Calculations on an O atom (bonded to 4 In; to 3 In without the defect; 2.87 Å from the defect) at an O vacancy holding one H (charge -1; as H on metal; the missing O was bonded to 4 In; nearest metals In at 1.9 Å, In at 2.2 Å, In at 2.4 Å, In at 2.4 Å and In at 3.4 Å) in amorphous In2O3 with LAK on r2SCAN geometries (remark: such values missed their lab check; a learned potential made the glass; it may ionize in a larger cell; metals trap two of the electrons, and in HSE06 such forms are almost never as stable as charge +1; includes a lasting rearrangement of the glass) yield a quadrupole coupling C_Q of ¹⁷O of 4.25 MHz.
Calculations on SiFCH3(ads) → CH3(ads) + SiF(ads) on ZrSi2(021) (Si termination, axis order c < a < b) with harmonic transition-state theory on RPBE//rev-vdW-DF2 yield a log10 of the forward rate constant in s⁻¹ (200 °C) of -3.3, a log10 of the forward rate constant in s⁻¹ (300 °C) of -0.6, a log10 of the forward rate constant in s⁻¹ (400 °C) of 1.3 and a log10 of the backward rate constant in s⁻¹ (300 °C, per site at unit coverages) of -3.6.
With r2SCAN+rVV10//rev-vdW-DF2, we obtain for Mo(CO)6 adsorbed on O-precovered Mo(321) with 10.8 O atoms per nm² (1.67 nm² cell) (remark: the same calculation in rev-vdW-DF2 missed its lab check on clean surfaces; an adsorbed state may be short-lived; it binds differently on the clean surface) a change in adsorption energy from the clean surface (positive if weaker) of 5.31 eV.
With transition-state theory with Eckart tunneling on CCSD(T)//ωB97X-D3(BJ), we obtain for the B(CH2)(CH3)2 + NH3 abstraction channel of the gas-phase B(CH3)3 + NH2 reaction (remark: this method's rates of abstraction were about tenfold off measurements) a log10 of the rate constant in cm³ molecule⁻¹ s⁻¹ (100 °C, high-pressure limit) of -16.2, a log10 of the rate constant in cm³ molecule⁻¹ s⁻¹ (200 °C, high-pressure limit) of -15.5, a log10 of the rate constant in cm³ molecule⁻¹ s⁻¹ (300 °C, high-pressure limit) of -15.0 and a log10 of the rate constant in cm³ molecule⁻¹ s⁻¹ (400 °C, high-pressure limit) of -14.6.
Calculations on interstitial oxygen close to the interface of o-Hf0.5Zr0.5O2(100) with amorphous Al2O3 (2.4 Å into the amorphous Al2O3 from interface 1, bonded to 4 Al at charge 0, bonded to 3 Al at charge -2, Fermi level at the VBM of orthorhombic Hf0.5Zr0.5O2, against O2 molecules) with HSE06 (remark: one site in one model; not checked against measurements) yield a formation energy (charge 0) of 0.96 eV.
Calculations on the reaction SiH4(g) → SiH3* + H* (dissociative adsorption; SiH3 goes to the As atom and H to the In atom) at two bonded surface atoms (bare In and bare As) on clean InAs (110) (1.57 nm² cell) with transition-state theory on ωB97M-V//r2SCAN+rVV10 (remark: r2SCAN+rVV10 missed its lab check on barriers) yield a log10 of the rate of crossing the barrier in s⁻¹ (from the gas at 1 Torr, per free site, 400 °C) of -6.0, a log10 of the rate of crossing the barrier in s⁻¹ (from the gas at 1 Torr, per free site, 550 °C) of -4.3, a log10 of the rate of crossing the barrier in s⁻¹ (from the gas at 1 Torr, per free site, 700 °C) of -3.2, a log10 of the rate constant of crossing the barrier in s⁻¹ (from the adsorbed state, 400 °C) of 0.8, a log10 of the rate constant of crossing the barrier in s⁻¹ (from the adsorbed state, 550 °C) of 2.7 and a log10 of the rate constant of crossing the barrier in s⁻¹ (from the adsorbed state, 700 °C) of 4.1.
With HSE06 ΔSCF on r2SCAN+rVV10 geometries, we obtain for an N atom (in C4H13N2Si; bonded to 2 C and Si, and to Hf of the surface; one of 2 alike) of the adsorbed product of the step SiH(NMe2)3 → SiH(NMe2)2* + NMe2* on pristine monoclinic HfO2(-111) (coverage 0.76 per nm²) (remark: not checked against measurements; the product may have lower forms) a core-level N 1s binding-energy shift (relative to N bonded to 2 C and Si in gaseous SiH(NMe2)3) of 1.26 eV.
With TASK on r2SCAN geometries, we obtain for AlP (F-43m) with Mg on 3.12% of the Al sites (7.6×10²⁰ cm⁻³) (periodic array of neutral dopants, at the undoped r2SCAN lattice, no spin-orbit coupling) (remark: not checked against measurements) a dopant scattering potential for holes (rms matrix element times cell volume, between states 0.57 Å⁻¹ apart and 0.15 eV from the band edge) of 62 eV Å³.
Calculations on a self-supporting film (orientation (10-10), thickness 1.2 nm) of IrAl3 (space group P6_3/mmc) (10 atomic layers, both faces Al-terminated) with RPBE on rescaled r2SCAN geometries (remark: not checked against measurements; partly reconstructed from the ideal cut) yield an excess energy over the bulk crystal (0 K, surplus atoms referred to Al metal) of 0.207 eV/atom and an excess energy per nominal surface area (0 K, surplus atoms referred to Al metal) of 1.27 J/m².
Calculations on C on N's site next to Ge on Al's site in wurtzite AlN (space group P63mc) (charge +1, spin 1/2, about Cs symmetry, nucleus: C with 1 Ge at 1.89 Å and 3 Al at 1.97 to 2.10 Å, part of the defect and with the most spin) with PBEsol on HSE06 geometries yield an isotropic ¹³C hyperfine coupling a of 28.4 MHz, an axial ¹³C hyperfine coupling b (A∥ = a + 2b) of 45.5 MHz and a net spin on the atom (in its Voronoi cell) of 0.505 electrons.
Calculations on the Si-F pair (Si on Ru's site and F off-centre on a vacant Ru site) in Ru (space group P63/mmc) (96-site supercell, 3.46 Å apart, on lattice sites 3.79 Å apart, sharing 2 host neighbours, F beside 3 Ru) with r²SCAN yield a shortest F-Ru distance of 2.16 Å and a displacement of F off the lattice site of 0.69 Å.
With HSE06-D3(BJ)//r2SCAN+rVV10 with a ωB97M-V cluster correction, we obtain for the etch step (*Si)2SiF2 + Br2(g) → (*Si)SiBrF2 + *SiBr (Br2 breaking the Si-Si back bond; once the site has reacted with 1 F2) on F-Si(111) surface with each top Si atom singly terminated (1.15 nm² cell) (remark: not checked against measurements; an adsorbed atom starts beneath the surface; other bonds change too) a reaction energy (from the separated reactants to the product) of -1.16 eV.
Calculations on a C atom (bonded to 1 H at 1.09 Å, 1 C at 1.68 Å and 2 Si at 1.86 Å; 0.5 Å from the defect's centre; 0.1 Å into the amorphous SiO2 from the interface at the Si face (0001) of 4H-SiC) at a C dangling bond (backed by three Si, a C adatom over a second-layer C) with added H (charge +2; 0.5 Å into the amorphous SiO2 from the interface at the Si face (0001) of 4H-SiC) in a stack of SiO2 on the {0001} faces of 4H-SiC (structural model 2) with HSE06 ΔSCF (remark: atoms' shifts narrowly missed their lab check; one small model of the interface; the defect has rebonded away from its first site; includes this model's interface dipole) yield a core-level C 1s binding-energy shift (relative to the mean line inside the 4H-SiC without the defect) of 2.80 eV.
With HISS, we obtain for nitrogen interstitial near the heterointerface of an amorphous HfO2 film on amorphous In3GaZn2O8 (0.6 Å into the amorphous In3GaZn2O8 from interface 2, bonded to 2 O at charge +3, bonded to 2 Hf + 1 In + 1 O at charge -1) (remark: one site in one model; the glass itself may hold the carrier; includes a wider rearrangement of the stack; the same calculation in HSE06 missed its lab check) a transition level above valence band of amorphous In3GaZn2O8 (0/-1) of 3.16 eV.
With HSE06 on r2SCAN geometries, we obtain for an O atom (neighbours Ga at 1.81 Å (which has 4 O), In at 2.18 Å (6 O), In at 2.32 Å (5 O); 3.13 Å from the defect) at an O vacancy holding one H (charge -1; as H on metal; the missing O was bonded to 1 In and 2 Ga; nearest metals Ga at 1.7 Å, In at 1.9 Å, Ga at 2.1 Å, Ga at 3.1 Å and Ga at 3.6 Å) in amorphous In-Ga oxide (In:Ga = 1:5) (remark: such values missed their lab check; a learned potential made the glass; metals trap two of the electrons, and in HSE06 such forms are almost never as stable as charge +1) a quadrupole coupling C_Q of ¹⁷O of -3.93 MHz and a field-gradient asymmetry η of 0.65.
With RPBE ΔSCF on r2SCAN+rVV10 geometries, we obtain for an N atom (bonded to H and 2 C, and to Ir of the surface) of intact adsorbed HNEtMe on Ir(111)-(2×2) with 0.25 ML of O in fcc sites (coverage 0.98 per nm²) (remark: not checked against measurements) a core-level N 1s binding-energy shift (relative to N bonded to H and 2 C in gaseous HNEtMe, after adding the adsorbate-free surface's work function) of 0.59 eV.
With binary-encounter-Bethe (BEB) theory on G0W0 levels//ωB97X-D3(BJ), we obtain for gaseous Si(CH2SiMe3)F3 (name: trifluoro(trimethylsilylmethyl)silane) (remark: not checked against measurements) an electron energy at the peak of the ionization cross section of 82 eV.
Calculations on a pair made of a Fe atom occupying a Ga lattice site and a Hf atom occupying a Ga lattice site (Fe(Ga)–Hf(Ga)) in beta-Ga2O3 (space group C2/m) (in its lowest form at each charge) with DD-r2SCAN (remark: the supercell may bias an open shell's anisotropy; not checked against measurements) yield a lowest principal value of the elastic dipole (positive if it expands the crystal) (charge +1, Fermi level at the valence band top) of 11.2 eV, a middle principal value of the elastic dipole (positive if it expands the crystal) (charge +1, Fermi level at the valence band top) of 13.0 eV and a highest principal value of the elastic dipole (positive if it expands the crystal) (charge +1, Fermi level at the valence band top) of 13.2 eV.
With r2SCAN+rVV10, we obtain for the reaction SiH2Cl2(g) → SiH2Cl* + Cl* (dissociative adsorption; SiH2Cl goes to the N rest atom and Cl to the Ga adatom) at an adatom and the nearest rest atom (bare Ga and bare N) on clean GaN(000-1)-2×2 with Ga adatoms (1.05 nm² cell) a length of the new Si-N bond in the product of 1.75 Å and a length of the new Cl-Ga bond in the product of 2.13 Å.
Calculations on a pair made of a F atom occupying an O lattice site and a F atom occupying an O lattice site (F(O)–F(O)) in cubic Y2O3 (space group Ia-3) (charge +1, spin 1/2, about C1 symmetry, nucleus: F with 4 Y at 2.29 to 2.42 Å, part of the defect, 2.42 Å from the atom with the most spin) with PBEsol on HSE06 geometries (remark: this charge is never the stable one) yield a net spin on the atom (in its Voronoi cell) of 0.083 electrons.
Calculations on a C atom (bonded to 3 H and N; C-N 1.48 Å) of intact adsorbed Hf(NEtMe)4 on F-covered α-cristobalite SiO2(101) (F coverage = 4.9 nm⁻²) (coverage 0.61 per nm²) with HSE06 ΔSCF on r2SCAN+rVV10 geometries (remark: not checked against measurements) yield a core-level C 1s binding-energy shift (relative to C bonded to 3 H and N in gaseous Hf(NEtMe)4, a mean over 4 such atoms) of 0.86 eV.
Calculations on polar orthorhombic (Pca21) ZrO2 with Ba on 6.25% of the cation sites and compensating vacancies on 3.12% of the O sites (clamped to the polar phase's (111) plane at +2% biaxial strain, in its own lowest orientation, one quasi-random Zr30Ba2O62 cell) with HSE06 on r2SCAN+rVV10 geometries (remark: not checked against measurements; the best-oriented polar phase is strongly distorted) yield a calculated band gap (counting any defect levels) of 5.21 eV.
With PBEsol on HSE06 geometries, we obtain for a S atom occupying an O lattice site (S(O)) in ZrHfO4 (space group Pc) (polar orthorhombic phase, Hf and Zr in alternate (001) planes, charge -1, spin 1/2, on the O site with 1 Hf and 2 Zr at a mean 2.11 Å, about C1 symmetry, nucleus: Hf with 7 O at 2.03 to 2.27 Å, 3.42 Å from the atom with the most spin) a net spin on the atom (in its Voronoi cell) of 0.012 electrons.
Calculations on an ordered monolayer of the sulfonic acid C10H5F17O3S (R-SO3H → RSO3* + H*, R = 1H,1H,2H,2H-perfluorodecyl, H* on a surface anion) on clean rutile SnO2(110) (3.11 molecules per nm², 2 per cell) with rev-vdW-DF2 (remark: this kind of calculation missed its lab check; sensitive to the slab's thickness) yield a monolayer thickness (from the uncoated surface's top atom to the molecules', not counting H) of 13.7 Å.